Mg1 Tl1 Y1(10-10) (space group P-62m), 19.4 Å thick layer | r2SCAN | work function φ: 3.42 eV
Au4GeBi2 (space group P21/m), (010) surface, 9.2 Å film | r2SCAN | work function φ: 4.64 eV
Cu2 La4 O1(1 0 0) (space group I4/mmm), 9.8 Å thick layer | r2SCAN | work function φ: 2.43 eV
Ag5 Cu4(10-10) (space group P31m), 12.4 Å thick layer | PBEsol | work function φ: 4.25 eV
Sc2RuBi (space group P4/mmm), (110) surface, 9.2 Å film | PBEsol | work function φ: 4.05 eV
Pd2 Te1, slab model of the (001) surface, thickness ~12 Å, Ag replacing the outermost Pd atoms | LDA | work function φ: 4.36 eV
Ni1 Sc1 Si3(1 0 0) (space group Cmmm), 7.6 Å thick layer | HSE06 | work function φ: 4.64 eV
Ru1 V8(1 0 1) (space group I4/mmm), 8.4 Å thick layer | HISS | work function φ: 3.78 eV
Ag1 Ni1 Sr3(0 1 0) (space group C2/m), 8.2 Å thick layer | PBEsol (remark: doubtful: the cells may differ in a second way, such as a distortion that only some of them made, so their differences needn't come from the stated change) | work function φ: 2.43 eV
Cu2 Pd1 Pt1, slab model of the (110) surface, thickness ~8 Å, Au replacing the outermost Cu atoms | HSE06 | work function φ: 5.43 eV
Ca5 Mg1(1 1 0) (space group P4/mmm), 8.4 Å thick layer | r2SCAN | work function φ: 2.85 eV
Ge1 N2 Sr6(0 1 0) (space group C2/m), 10.5 Å thick layer | r2SCAN+SOC | work function φ: 2.55 eV
As1 Mn1 Se4, neutral Se-on-As antisite (Se(As)) in a sheet, 36-atom supercell | LDA | work function φ: 5.61 eV
C1 Nb2 Se2, freestanding sheet | SG4 (remark: doubtful) | work function φ: 4.96 eV
Ba1 Ga1 Pd2(11-20) (space group R-3m), 4.4 Å thick layer | HSE06 | work function φ: 3.55 eV
Y4ZnC2Bi (space group P-6m2), (11-20) surface, 9.1 Å film | r2SCAN+SOC | work function φ: 2.88 eV